{"formula": "GaN", "sg": "P42/mnm", "measured": "GaN (2H, P63mc): band gap 3.5 eV (2 K, gap at Gamma)", "xc": "r²SCAN", "calculated min. direct gap [eV]": 2.34}
{"formula": "Hf3ScCsN5", "sg": "C2/m", "xc": "r2SCAN+rVV10", "shear modulus [GPa]": 26, "modulus of elasticity [GPa]": 67}
{"formula": "VAl3O6", "sg": "R3", "xc": "r²SCAN", "calculated bandgap [eV]": 1.07}
{"formula": "In3Pd", "sg": "Pnma", "case": "(101) slab", "xc": "the study of adsorption in HSE06 (starting from r2SCAN's structures)", "adsorption energy E_ads of H at the HSE06 level [eV]": 0.19, "energy of adsorption of CO from the Heyd–Scuseria–Ernzerhof (HSE06) functional [eV]": -0.54, "difference in adsorption energy (H minus CO) at the HSE06 level [eV]": 0.73}
{"formula": "Zn4P6ON12", "sg": "I-43m", "xc": "HSE06", "calculated min. direct gap [eV]": 4.70}
{"formula": "LiCa3ZnP3O12", "sg": "Cc", "case": "(010) slab", "xc": "r²SCAN", "remark": "perhaps lowered by a distortion", "surface energy γ [J m-2]": 0.84}
{"formula": "Ag2Pt4RuNi2", "sg": "P-3m1", "xc": "r²SCAN", "remark": "the magnetic order is undecided", "net magnetization [μB/atom]": 0.34}
{"formula": "Sr4CuP3O12", "sg": "I-42d", "xc": "r²SCAN", "net magnetization [μB/atom]": 0.00}
{"formula": "Ga2CrSe4", "sg": "P-3m1", "xc": "r2SCAN+rVV10", "remark": "the magnetic order is undecided", "net magnetization [μB/atom]": 0.55}
{"formula": "AlV2Se4", "sg": "Fd-3m", "xc": "r2SCAN+rVV10", "largest site-resolved magnetic moment [μ_B]": 2.13, "magnetic polarization J [T]": 0.00, "magnitude of the spin polarisation P at the Fermi energy [%]": 0.00, "FM stabilisation energy against the most favourable competing order [meV per magnetic atom]": -8}
{"formula": "Ni6Ag3Zn2In13", "sg": "P3m1", "case": "(0001) surface", "xc": "RPBE", "remark": "on the first side of (0001), C next to In, H to Ag and In", "RPBE energy barrier for dissociative chemisorption of CH4(g) [eV]": 2.23, "RPBE energy of the CH4 dissociation transition state relative to the gas-phase molecule and clean surface [eV]": 2.23}
{"formula": "tialite (TiAl2O5)", "xc": "HSE06", "net magnetization [μB/atom]": 0.00}